First-principles data

formula, case, functional, remark, "adsorption energy before reaction, E(adsorbed) − E(separated) [eV]", energy of the product relative to the separated reactants [eV]
"H-covered Si(001)-2×1, strained by −3.0% in its plane", "reaction SiH2(g) + H* → SiH3* (insertion in a surface bond) at a surface Si atom, 2.22 nm² cell", RPBE//r²SCAN+rVV10, not checked against measurements; a structure isn't fully relaxed, -0.61, -2.46